crystal & space group & case & expt. & method & remark & work function φ [eV] \\
\hline
(110) NbW5Mo4 surface & No. 123 & 6.7 Å slab & - & DFT-HSE06 & - & 4.8 \\
(11-20) Co2AgAl surface & No. 187 & 8.0 Å slab & - & HISS & - & 4.3 \\
Hf5N4 & I4/m & (101) surface, 11.5 Å film & - & mTASK & - & 2.5 \\
Cu4Si & I4/m & (110) surface, 4.0 Å film & - & DFT-PBEsol & - & 4.4 \\
(100) D022 WNi3 surface & - & 7.1 Å slab & - & HISS+SOC & - & 5.0 \\
Pd5SnTe2 & No. 139 & sheet, 1L & - & HISS & doubtful & 4.8 \\
(10-11) PdAu2Zn2 surface & No. 166 & 10.8 Å slab & - & MS0 & - & 4.2 \\
(100) BaAl2Sn2 surface & No. 139 & 7.0 Å slab & - & DFT-r2SCAN & - & 3.6 \\
(110) rock-salt SnSe surface & No. 225 & 10.5 Å slab & SnSe (Pnma): work function = 3.9 eV & DFT-PBEsol & - & 4.2 \\
Pd5Sn & - & (110) film, about 9 Å thick ({111} on the underlying cubic axes), with Cu for the outermost Pd & - & HSEsol & - & 4.7 \\
(100) Au5Ag2Al surface & No. 55 & 5.6 Å slab & - & DFT-PBEsol & - & 4.7 \\
(100) Ir4Pt5 surface & No. 139 & 8.2 Å slab & - & DFT-PBEsol & - & 5.3 \\